Simulation summary

According to ωB97X-D3(BJ), gaseous GeF3(OH)⁻ (doublet, anion of: trifluoro(hydroxy)germane) has a largest ∠F–Ge–O of 106 degrees.